DFT results

Calculations on the reaction [C2H5O]* + Hf(OtBu)4 → OtBu* + [C2H5O]Hf(OtBu)3 (Hf(OtBu)4 = tetrakis(tert-butoxo)hafnium) at a full inhibitor layer of ethanol (bound by EtOH → C2H5O* + ½ H2; 5.7 per nm²), less one molecule per cell, on Ru(0001) (clean surface) (1.57 nm² supercell) with r2SCAN+rVV10 (remark: an unconfirmed saddle) yield a Bader atomic charge of the Ru atom taking part in the reaction, at the transition state of 0.14 e and a Bader atomic charge of the Hf atom taking part in the reaction, at the transition state of 2.67 e.
With ωB97M-V//PBE0-D3(BJ), we obtain for the gas-phase reaction SnCl3(NiPr2) → SnHCl3 + iPrN=CMe2 (remark: not checked against measurements) a 298 K reaction enthalpy of 78.1 kJ mol⁻¹, a reaction free energy at 298 K and 1 bar of 22 kJ mol⁻¹, a reaction free energy at 500 K and 1 bar of -18 kJ mol⁻¹ and a reaction free energy at 700 K and 1 bar of -58 kJ mol⁻¹.
With harmonic transition-state theory on optB88-vdW//rev-vdW-DF2, we obtain for the reaction Pt(MeCp)(CH3)3* + H* → Pt(MeCp)(CH3)2* + CH4* on Si-terminated PtSi(011) (axes b < a < c) (remark: the same calculation in rev-vdW-DF2 missed its lab check on barriers) a log10 of the forward rate coefficient in s⁻¹ per surface site at 200 °C, for unit coverages of the reactants of 3.0, a log10 of the forward rate coefficient in s⁻¹ per surface site at 300 °C, for unit coverages of the reactants of 4.8, a log10 of the forward rate coefficient in s⁻¹ per surface site at 400 °C, for unit coverages of the reactants of 6.0 and a log10 of the reverse rate coefficient in s⁻¹ per surface site at 300 °C, for unit coverages of the reacting species of -12.0.
With HSE06 hybrid DFT, we obtain for an N dangling bond (backed by two Al and one Ga) near the interface of Si3N4 on the polar faces of Al0.25Ga0.75N (1.0 Å into the Al0.25Ga0.75N from interface 2, the N face, (000-1), of Al0.25Ga0.75N against Si3N4) (remark: one site in one model) a net spin moment, q = 0 of 1 μ_B, a shortest bond length of the N atom, to Al, charge state 0 of 1.882 Å, a partial charge of the nitrogen atom from intrinsic atomic orbitals, charge state 0 of -0.69 e and a highest Hirshfeld atomic spin density, on N, q = 0 of 0.72 μ_B.
With transition-state theory on optB88-vdW//r2SCAN+rVV10, we obtain for H2O adsorbed on a full inhibitor layer of acetylacetone (enol) (bound by Hacac + OH* → C5H7O2* + H2O; 3.0 per nm²) on hydroxylated monoclinic ZrO2(-111), with 4.5 bridging OH per nm² (1.33 nm² cell) (remark: r2SCAN+rVV10 missed its lab check on layers' densities and losses) an Arrhenius activation energy for molecular desorption (250 °C) of 0.67 eV, a log10 k_des (k_des in s⁻¹) for desorption of the intact molecule at 150 °C of 8.7, a log10 k_des (k_des in s⁻¹) for desorption of the intact molecule at 250 °C of 10.3, a log10 k_des (k_des in s⁻¹) for desorption of the intact molecule at 350 °C of 11.3 and a log10 k_des (k_des in s⁻¹) for desorption of the intact molecule at 450 °C of 12.0.
With HSE06 on r2SCAN geometries, we obtain for an In atom (bonded to 6 O and 1 H; to 6 O without the defect; 2.35 Å from the defect) at an O vacancy holding two H (charge 0; as two H on metals; the missing O was bonded to 3 In; nearest metals In at 2.0 Å, In at 2.2 Å, In at 2.3 Å, Ga at 3.0 Å and Zn at 3.1 Å) in amorphous 4:2:3 indium-gallium-zinc oxide (remark: such values missed their lab check, which had only other elements; a learned potential made the glass) a ¹¹⁵In NMR quadrupolar coupling parameter C_Q of -271 MHz.
Calculations on CH2NC* dissociation into CH2* and CN* on the Al/Rh-terminated RhAl(110) surface with r2SCAN+rVV10//rev-vdW-DF2 (remark: the same calculation in rev-vdW-DF2 missed its lab check) yield a forward activation barrier from the adsorbed reactant of 0.68 eV.
With PBEsol + Landauer transport, we obtain for the Ti-doped Σ3 (110) twist grain boundary of bcc Mo (dopant on Mo site, 4.75 dopant atoms/nm²) (remark: the same calculation in r2SCAN missed its lab check on pure metals' clean boundaries; the solute hardly binds there; the solute's site lies off the boundary plane; the solute changed the boundary's structure; may not be converged) a solute-induced increase in specific grain boundary resistance of 0.228 fΩ m², an ASR (area-specific resistance) of 0.969 fΩ m², a R̄ of 53.7 % and an area-normalised Landauer conductance, G/A of 0.5544 ×10¹⁵ S/m².
With ωB97M-V//ωB97X-D3(BJ), we obtain for the gas-phase dissociation Rh(iPr-amd)(CO)2⁻ → Rh(CO)2⁻ + iPr-amd (iPr-amd: N,N'-diisopropylacetamidinato) (remark: not checked against measurements) a dissociation energy (T = 0 K) of 2.44 eV.
Calculations on the gas-phase dissociative ionization e⁻ + ZrMeF3 → ZrMeF2⁺ + F + 2 e⁻ with CCSD(T)//ωB97X-D3(BJ) (remark: not checked against measurements) yield a thermodynamic energy threshold E_thr at 0 K of 14.21 eV.
Calculations on titanium-site magnesium in tetragonal PbTiO3 with DD-RSH-CAM yield a shortest Mg–O bond length, q = 0 of 2.01 Å, a Δr(Mg) from the lattice site, q = 0 of 0.13 Å, a shortest Mg–O bond length, q = -1 of 2.02 Å, a Δr(Mg) from the lattice site, q = -1 of 0.07 Å, a shortest Mg–O bond length, q = -2 of 1.96 Å and a Δr(Mg) from the lattice site, q = -2 of 0.12 Å.
With harmonic transition-state theory on RPBE//rev-vdW-DF2, we obtain for the reaction AlH3Cl* → AlH3* + Cl* on Al-terminated Al3Ta(110) a log10 of the forward rate constant in s⁻¹ at 200 °C of 11.8, a log10 of the forward rate constant in s⁻¹ at 300 °C of 12.1, a log10 of the forward rate constant in s⁻¹ at 400 °C of 12.2 and a log10 of the reverse rate coefficient in s⁻¹ per surface site at 300 °C, for unit coverages of the reacting species of 10.9.